Calculated properties

According to r2SCAN, NaLiCdO2 in C2/m, #12 has an effective mass of electrons of 0.36 m0. According to PBEsol+D3(BJ), Ga2S5 in I4/m, #87 (remark: doubtful) has a direction-averaged hole mass m_h (harmonic mean) of 0.850 m0. At the SG4 level, ordered Sr1.5Ca0.5Rh3Zn in R3m, #160 shows an atomic volume of 18.3 Å³/atom. At the HSE06 level, WGe2 in I4/mmm, #139 shows a computed VBM–CBM gap of 0.00 eV. At the LDA level, HfAuGa in P-6m2, #187 (remark: doubtful: the cell's symmetry or starting geometry may have kept it from a lower structure) shows a formation energy from the elements of -0.60 eV/atom. At the PBEsol level, BSi2As in I-42d, #122 shows an atomic volume of 16.2 Å³/atom. At the HSE06 level, chalcopyrite GaAs0.5Sb0.5 shows an atomic volume of 25.8 Å³/atom. According to PET-OMat-S (machine-learned potential), PbCdSSe in P3m1 has a stiffness matrix element C44 of 15.28 GPa, a ν_H of 0.328, a longitudinal acoustic velocity (polycrystalline average) of 3.197 km s⁻¹, an isotropic aggregate V_S of 1.617 km s⁻¹ and an elastic Debye temperature θ_D of 175.3 K. At the PBEsol level, B5P3Sb2 in R3m, #160 (+3% biaxial (0001) strain at constant perpendicular cell length) shows a strain energy of 25.77 meV atom⁻¹ and an average in-plane stress (tensile positive) of 9.203 GPa. According to r2SCAN, ordered Mg0.2Zn0.8O in C2/m, #12 has a formation energy from the elements of -1.82 eV/atom. At the r2SCANh level, AlScGe2O7 in C2, #5 shows a computed lowest direct band-gap energy E_dir of 5.759 eV. At the BEEF-vdW level, BaCu2P4 in I4/mmm, #139 shows a computed VBM–CBM gap of 0.00 eV. At the HSE06 level, Ga3AlBN5 in R3m shows a computed VBM–CBM gap of 3.77 eV. According to BEEF-vdW, La3Zn2Ga in Cmmm has a computed VBM–CBM gap of 0.00 eV. According to GW (G0W0@HSE06), Al3SbAs2 in I-4m2, #119 has a computed VBM–CBM gap of 2.06 eV. According to LDA, Hf4N in Pm-3m, #221 has a lowest ω_opt(Γ) (< 0 if imaginary) of 123.6 cm⁻¹. At the HSE06 level, Al6AsP2Sb3 in C2/m, #12 shows a formation energy from the elements of -0.15 eV/atom. At the r2SCAN level, TaRh in P21/m, #11 shows a ρ(300 K) of 23.7 μΩ·cm. At the MACE-MPA-0 (machine-learned potential) level, NaInRuH6 in P312 shows a Hill shear modulus of 23.69 GPa, a VRH Young's modulus of 62.35 GPa, a stiffness matrix element C11 of 141.7 GPa, a stiffness matrix element C12 of 75.67 GPa, a stiffness matrix element C13 of 20.83 GPa and a stiffness matrix element C33 of 61.51 GPa. At the r2SCAN level, TaCo2Al2 in Fmmm, #69 shows a density of states within about 0.4 eV of the Fermi energy of 0.624 states/eV per atom, a spin polarisation near the Fermi level of -49.53 %, a max. Γ phonon freq. (computed cell) of 345.1 cm⁻¹ and a highest spin moment of any atom of 1.722 μ_B. According to PBEsol, Rb2InBiI6 in R-3 (-3.6% biaxial strain in the (11-20) plane, other dimensions held) has a computed VBM–CBM gap of 0.34 eV. At the PBEsol level, Ru4PtNi in Cmmm, #65 shows a lowest ω_opt(Γ) (< 0 if imaginary) of 127.2 cm⁻¹. According to HSE06, Ta2V3Ge in R-3m, #166 has a computed VBM–CBM gap of 0.00 eV. According to LDA, NiZnSi in Pmmm, #47 (keeping the NiZnGa lattice) has a computed VBM–CBM gap of 0.00 eV.